First-principles data

r²SCAN+rVV10//rev-vdW-DF2 run on *(CH3)2NNH2 + *O → *CH3N(CH2)NH2 + *OH on W(110) (remark: not checked against measurements) finished: reaction energy with each species adsorbed separately = 0.34 eV
HSE06 on r²SCAN geometries run on low-density a-InGaZnO4 (ρ = 5.24 g/cm³), O atom (bonded to 1 In, 1 Ga and 1 Zn; 3.18 Å from the defect) at an O vacancy (charge 0; the missing O was bonded to 1 Ga and 2 Zn; nearest metals Ga at 1.4 Å, Zn at 1.6 Å, Zn at 2.4 Å, Zn at 3.2 Å and In at 3.5 Å) (remark: such values missed their lab check; a learned potential made the glass) finished: ¹⁷O quadrupolar coupling constant C_Q = 5.44 MHz